First-principles data

- TmMgIn (P-62m): DFT-r2SCAN formation energy from the elements -0.5 eV per atom
- Li2BaZn2Si2 (R-3m): DFT-r2SCAN formation energy from the elements -0.4 eV per atom
- Ru5PtGa6 (Immm): DFT-r2SCAN formation energy from the elements -0.4 eV per atom
- ScMgAu4Zn2 (R-3m): DFT-r2SCAN formation energy from the elements -0.5 eV per atom
- La2RuSe (P4mm): r²SCAN+rVV10 formation energy from the elements -1.2 eV per atom
- CsCuAlF6 (Imma): DFT-r2SCAN formation energy from the elements -3.1 eV per atom
- Y3SnCN (P-3m1): DFT-r2SCAN formation energy from the elements -1.0 eV per atom
- YFe(AsO4)2 (I-4m2): r²SCAN+U formation energy from the elements -2.0 eV per atom